formula & space group & system & lab value & theory & remark & result \\
\hline
Ag₇ZrF₁₅ & Cm & - & - & r²SCAN & - & V/N 14.6 Å³/atom \\
Al₅CrO₆(OH)₆ & Cm & - & - & r2SCAN+U & - & bulk modulus B 108 GPa \\
cubic double perovskite Sr₂ScTaO₆ & - & - & - & r²SCAN & - & formation energy per atom -3.48 eV atom⁻¹ \\
LiCa₂Tl & Fm3̄m & compare: elements & - & GGA-PBEsol & - & V0 (PBEsol) 27.56 Å³/atom; energy of formation ΔEf (GGA-PBEsol) -0.333 eV atom⁻¹ \\
Bi₂CoTcO₆ & P2₁/c & - & - & r²SCAN & - & formation energy per atom -1.35 eV atom⁻¹ \\
Ra₂LuNbO₆ & Fm3̄m & - & - & G0W0 from r2SCAN & - & calculated difference between the direct and fundamental G0W0 band gaps without excitonic effects 0.02 eV \\
terbium(III) oxide (Tb₂O₃) & P6₃/mmc & - & Tb2O3 (Ia-3): band gap 3.7 eV & r²SCAN & 4f levels left out & calculated electronic band gap 4.56 eV \\
BiTeBr & P3m1 & - & band gap 0.6 eV (CdI2 type, approximate value) & DD-RSH-CAM with spin-orbit coupling & - & calculated electronic band gap 0.83 eV \\
CeCrFeB6 & Imm2 & no spin & - & r²SCAN & - & formation energy per atom -0.53 eV atom⁻¹ \\
Y3C2Cl & P-3m1 & - & - & r²SCAN & - & net magnetic moment μ 0.00 μ_B/atom \\
La₄Os₃ & I4̄3d & - & - & GGA-PBE & - & D_calc 10.48 g/cm3; signed distance to the hull of all other phases (positive above) 291 meV per atom; E_coh per atom 5.86 eV atom⁻¹ \\
Y₃Mg₃Ga₂Si & P6̄ & - & - & r²SCAN & - & maximum local magnetic moment 0.07 Bohr magnetons; net magnetization 0.04 T; magnitude of the spin polarisation P at the Fermi energy 25 % \\
antifluorite Li2Se & Fm-3m & - & - & r²SCAN & - & modulus of rigidity 28 GPa; elastic modulus 67 GPa \\
NaLi₂BN₂ & I4/mmm & - & - & r2SCAN+rVV10 & - & calculated minimum direct band gap 3.25 eV \\
SnIr₄Te₇ & R3 & - & - & optB86b-vdW & - & net magnetic moment μ 0.00 μ_B/atom \\
LuBiO₃ & P2₁/m & - & - & HSE06 with spin-orbit coupling & - & calculated electronic band gap 3.32 eV \\
Ca₃Y₇Si₆ & P6̄2m & - & - & r²SCAN & - & D_calc 3.69 g/cm3; signed distance to the hull of all other phases (positive above) 40 meV per atom; E_coh per atom 4.63 eV atom⁻¹; D(EF) 0.32 per eV per atom \\
Sr₂Co₁₇ & R3̄m & - & - & GGA-PBE & - & calculated electronic band gap 0.00 eV \\
Mn₂Th₃N₆ & I4/mmm & - & - & r²SCAN & - & formation energy per atom -1.48 eV atom⁻¹ \\
Ba₃CrTe₄Cl & P6₃22 & - & - & a learned potential, which relaxed it where DFT didn't & - & average atomic volume at the MLIP-relaxed geometry 32.35 Å³/atom; formation energy of the structure optimised solely with a machine-learnt potential -1.629 eV atom⁻¹; ML-predicted energy above hull at the ML-relaxed geometry 125 meV per atom \\
CsCl-type cesium iodide & Pm3̄m & - & - & a fit to the RPA's screening (on r2SCAN's bands) & - & inverse range of the dielectric screening 1.16 Å⁻¹ \\
SiN & P-3m1 & - & - & the RPA on formation and cohesion (on PBEsol's orbitals) & - & E_f (RPA) -0.69 eV atom⁻¹; RPA cohesive energy 5.27 eV atom⁻¹ \\
Li2AgAs & P63mc & - & - & r²SCAN & - & D_calc 4.91 g/cm3; signed distance to the hull of all other phases (positive above) 7 meV per atom; E_coh per atom 2.77 eV atom⁻¹ \\
alpha′-NaV₂O₅ & - & - & NaV2O5 (α', Pmn21): density 3.47 g/cm³ (X-ray density from lattice constants) & r2SCAN+rVV10 & - & D_calc 3.62 g/cm3; signed distance to the hull of all other phases (positive above) -20 meV per atom; E_coh per atom 5.76 eV atom⁻¹ \\